Computed values

HSE06//r2SCAN+rVV10 run on TiO2 (anatase) (001) surface, clean before treatment, with O loss of 5.5 atoms/nm² compensated by 2 Br per lost O, 1.28 nm² cell (remark: a rebuilt layer, which a real surface needn't reach; the starting surface has a lower form) finished: E_v of the slab's upper half relative to E_vac = -7.92 eV, E_CBM − E_vac for the slab's top half = -5.66 eV
HSE06//r2SCAN+rVV10 run on Si(111) bearing one F per top Si atom, following adsorption of 3.5 F per nm², 1.15 nm² cell (remark: a rebuilt layer, which a real surface needn't reach; r2SCAN+rVV10 missed its lab check on level shifts) finished: E_v of the slab's upper half relative to E_vac = -6.95 eV, E_CBM − E_vac for the slab's top half = -5.21 eV